DFT results

trigonal Sc3Ir2Ga3 (space group P31m), Hf-on-Sc substitution (Hf_Sc), 1/9 substitution by vdW-DF-C09 (remark: doubtful: it includes the strain energy of another functional's geometry) -> substitution energy 0.09 eV
BH3S (space group Pmc21), Se substituting for S, 1 in 12 by LDA -> substitution energy 0.81 eV
KHgC2N2I (space group Cmcm), Rb substituting for K, 1 in 6 by N12 (remark: doubtful: it includes the strain energy of another functional's geometry) -> substitution energy -0.10 eV
cubic MoCoGa (space group F-43m), Ni-on-Co substitution (Ni_Co), 1/8 substitution by r²SCAN+rVV10 (remark: doubtful) -> substitution energy 0.37 eV
tetragonal ScZr5Ru4 (space group P4/mmm), Hf-on-Zr substitution (Hf_Zr) (site 3 of 3), 1/20 substitution by OFR2 (remark: doubtful: it includes the strain energy of another functional's geometry) -> substitution energy -0.27 eV
orthorhombic divanadium pentoxide (space group Pmmn), Ta-on-vanadium substitution (Ta_V), 1/8 substitution by r2SCAN -> substitution energy -1.54 eV
monoclinic PNO (space group Cc), F-on-O substitution (F_O), 1/12 substitution by LDA (remark: doubtful: it includes the strain energy of another functional's geometry) -> substitution energy 2.24 eV
CoPt2 (space group I4/mmm), Pd substituting for Pt, 1 in 18 by PBEsol -> substitution energy 0.09 eV
monoclinic Ga3AlP2Sb2 (space group C2), Ge-on-P substitution (Ge_P), 1/8 substitution by PBEsol -> substitution energy 1.24 eV
Rb2CuTaSe4 (space group P-1), Zn substituting for Cu, 1 in 4 by HSE06 -> substitution energy 0.96 eV
γ-TiAl (space group P4/mmm), Cu substituting for Al, 1 in 16 by HSE06 (remark: doubtful: it includes the strain energy of another functional's geometry) -> substitution energy 1.00 eV
orthorhombic SnGeSi6 (space group Pmm2), In-on-Ge substitution (In_Ge), 1/4 substitution by PBEsol (remark: doubtful) -> substitution energy 0.97 eV
monoclinic MgCd2ZnTe4 (space group C2), I-on-Te substitution (I_Te) (site 1 of 5), 1/16 substitution by r2SCAN -> substitution energy 1.27 eV
Ta2Nb3C2N3 (space group P3m1), Se substituting for C (next to 6 Ta), 1 in 8 by PET-MAD-S 1.6 (machine-learned potential) -> substitution energy 1.62 eV
Rh2ZnGe (space group P4/mmm), Co substituting for Rh, 1 in 16 by HSE06 -> substitution energy 1.88 eV
rhombohedral Ti3Ta2Al2C3 (space group R3m), Hg-on-Al substitution (Hg_Al) (next to 6 Al, 3 Ta and 3 Ti), 1/8 substitution by r2SCAN -> substitution energy 0.92 eV